First-principles data

According to r2SCAN, Pb₃SnO₈ (21-30) in No. 154 (remark: perhaps lowered by a distortion) has a surface energy of 0.19 J m-2.
At the r2SCAN level, MgNi₂Sn₂ (01-12) in No. 164 (spin polarization neglected) shows a surface energy of 1.09 J m-2.
At the r2SCAN level, the (110) surface of CsMgNbO4 in F-43m shows a surface energy of 0.65 J m-2.
At the r2SCAN level, NaSr₃ (111) in No. 221 shows a surface energy of 0.31 J m-2.
According to r²SCAN+rVV10, a (311) slab of HgIn₂S₄ (mercury indium sulfide) in No. 227 has a surface energy of 0.63 J m-2.
At the r²SCAN+rVV10 level, Tm₂Hg (012) in No. 62 shows a surface energy of 1.52 J m-2.
At the r²SCAN+rVV10 level, wurtzite aluminum nitride (10-10) shows a surface energy of 2.62 J m-2.
According to r²SCAN+rVV10, luzonite-type InGa₃As₄ (310) has a surface energy of 0.93 J m-2.